Simulation summary

According to DFT (r2SCAN), strontium aluminum niobate in Fm-3m (+3% uniaxial strain along [111]) has an atomic volume of 12.0 Å³ per atom.
At the DFT-PBEsol level, Zr2AuZn in Pmmm shows an atomic volume of 18.4 Å³ per atom.
At the DFT-PBEsol level, BaNbAuAs2 in I-4m2 shows an atomic volume of 23.2 Å³ per atom.
According to r²SCAN+SOC, ScAgSeTe in R-3m (at 1.5 GPa) has an atomic volume of 24.3 Å³ per atom.